Computed values

Q: What does LDA give for orthorhombic LaSe2 (space group #28)?
A: The calculated gap between the highest occupied and lowest unoccupied levels is 0.117 eV.

Q: What does LAK give for tetragonal PbSn4STe4 (space group #139)?
A: The calculated gap between the highest occupied and lowest unoccupied levels is 0.028 eV.

Task: estimate the HSE06 result for Ge substituting for In (Ge_In) (5-fold site) in tetragonal CsIn3 (space group #119) (5.56% Ge doping).
Answer: calculated gap between the highest occupied and lowest unoccupied levels 0.000 eV

Q: What does HSE06 give for Re substituting for Cd (Re_Cd) in tetragonal Cu2CdGeTe4 (space group #121) (1 in every 4 substituted) (remark: doubtful: the moment doesn't fit the electron count, so bands are partly filled on this k-mesh)?
A: The calculated gap between the highest occupied and lowest unoccupied levels is 0.000 eV, the M_tot per cell is 1.509 Bohr magnetons and the highest spin magnetic moment among all atomic sites is 1.003 Bohr magnetons.

Q: What does HSE06 give for Hg substituting for Cu (Hg_Cu) in anti-ReO3 Cu3N (1 in every 24 substituted)?
A: The calculated gap between the highest occupied and lowest unoccupied levels is 0.000 eV.

Q: What does DSH give for a neutral Ga monovacancy (V_Ga) (next to 1 In and 3 Se) in trigonal InGa2TeSe2 (space group #156) (cell size N_atoms = 48)?
A: The calculated gap between the highest occupied and lowest unoccupied levels is 0.176 eV and the highest spin magnetic moment among all atomic sites is 0.085 Bohr magnetons.

Task: estimate the CAM-B3LYP result for Te substituting for Se (Te_Se) in rhombohedral Ba3SeF3 (space group #148) (1 in every 4 substituted).
Answer: calculated gap between the highest occupied and lowest unoccupied levels 3.236 eV

Task: estimate the rVV10 result for W substituting for Pt (W_Pt) (site 3 of 3) in tetragonal PtS (space group #84) (1 in every 16 substituted) (remark: doubtful: the moment doesn't fit the electron count, so bands are partly filled on this k-mesh).
Answer: calculated gap between the highest occupied and lowest unoccupied levels 0.000 eV

Task: estimate the BEEF-vdW result for Nb substituting for Re (Nb_Re) in double perovskite Ba2CoReO6 (1 in every 4 substituted) (remark: not the ground state).
Answer: calculated gap between the highest occupied and lowest unoccupied levels 0.000 eV

Task: estimate the CAM-B3LYP result for a neutral Hf monovacancy (V_Hf) (site 2 of 2) in monoclinic Hf3GeO8 (space group #10) (cell size N_atoms = 24).
Answer: calculated gap between the highest occupied and lowest unoccupied levels 4.718 eV, M_tot per cell 4 Bohr magnetons and highest spin magnetic moment among all atomic sites 0.786 Bohr magnetons

Q: What does HSE06 give for P substituting for O (P_O) in ilmenite-type LiNbO3 (space group #148) (1 in every 24 substituted)?
A: The calculated gap between the highest occupied and lowest unoccupied levels is 1.947 eV, the M_tot per cell is 1 Bohr magnetons and the highest spin magnetic moment among all atomic sites is 0.448 Bohr magnetons.

Task: estimate the HSE06 result for Sn3Ge2Si3 (space group P3m1).
Answer: calculated gap between the highest occupied and lowest unoccupied levels 0.184 eV

Q: What does HSE06 give for triclinic BaCuP2O7 (space group #2)?
A: The calculated gap between the highest occupied and lowest unoccupied levels is 3.988 eV and the highest spin magnetic moment among all atomic sites is 0.799 Bohr magnetons.

Q: What does GGA-PBEsol give for a neutral B vacancy (next to 1 As and 3 P) in B4P3As (space group Amm2) (32-atom cell)?
A: The calculated gap between the highest occupied and lowest unoccupied levels is 0.000 eV.

Task: estimate the GGA-PBEsol result for Pb substituting for In in BaInSnH (space group P3m1) (1 in 9).
Answer: calculated gap between the highest occupied and lowest unoccupied levels 0.000 eV

Task: estimate the r²SCAN result for orthorhombic SnGe2Si5 (space group #38).
Answer: calculated gap between the highest occupied and lowest unoccupied levels 0.000 eV